Computed values

crystal, symmetry, case, method, result
Pb3BiNiNb3O13, #7, temperature: 300, "Boltzmann equation in PET-OMat, on a structure that the potential relaxed and DFT didn't", "average lattice thermal conductivity at 300 K from the Boltzmann transport equation with a machine-learned potential 0.99 W/m·K; lattice contribution to the thermal conductivity at 300 K, maximum over all directions (Boltzmann transport, machine-learnt potential) 1.10 W/m·K; lowest principal lattice thermal conductivity (LTC) at 300 K from a phonon BTE calculation with a machine learning potential (MLP) 0.90 W/m·K; lattice thermal conductivity anisotropy ratio κ_max/κ_min at 300 K (BTE, machine-learned potential) 1.23; mean phonon thermal conductivity κph at 300 K for isotopically pure material (Boltzmann transport, machine-learned force field) 0.99 W/m·K; mean relative phonon linewidth at 300 K (BTE, machine-learning potential) 4.93 %"
Ca2Te5Cl2, #63, -, "r2SCAN, from the optical spectrum", plasma frequency ωp of the free electrons 6.58 eV
K2CdSiTe4, #121, -, r2SCANh, calculated VBM–CBM gap 1.96 eV
BaHfTe3, #62, "temperature: 600, bands: hse06, carriers: electrons, doping: 19", phonons at Γ and the response to a field (r2SCAN+rVV10), static relative permittivity supplied to AMSET 55.7; effective POP energy 16 meV
Sm2BiTe, #166, -, DFT-r2SCAN, B0 60 GPa
Ti4B4CO, #160, -, DFT-r2SCAN, "lowest principal value of ρe-ph at 300 K from the r2SCAN functional 14.65 micro-ohm cm; ratio of the largest to the smallest principal resistivity calculated with r2SCAN 2.69; Ziman resistivity ρe-ph at T = 77 K 0.76 micro-ohm cm; r2SCAN relative temperature coefficient of the electron-phonon resistivity, d(ln ρ)/dT, at 300 K 0.483 % per K; electron transport lifetime τtr at 300 K (Drude model, r2SCAN) 20.8 fs; unscreened plasma frequency ωp from the r²SCAN functional 3.57 eV"
Nb2N3, #62, -, "r2SCAN, from the optical spectrum", plasma frequency ωp of the free electrons 2.62 eV
SrW4C4, #87, spin-orbit: if heavy, "the Boltzmann equation for a metal (on r2SCAN's electron-phonon coupling, with PBEsol's spin-orbit correction)", "phonon contribution to the electrical resistivity at 300 K 110.54 micro-ohm cm; r2SCAN electron-phonon resistivity at 300 K in the lowest-resistivity direction, including any SOC correction 78.97 micro-ohm cm; r2SCAN electrical resistivity anisotropy ratio (max/min, including any SOC correction) 1.75; electron λ_mfp(300 K) 2.1 nm; r2SCAN Drude scattering time τ of electrons at 300 K, including any SOC correction 5.2 fs; r2SCAN resistivity of a square wire of width 8 nm at 300 K, including any spin-orbit correction 88.2 micro-ohm cm"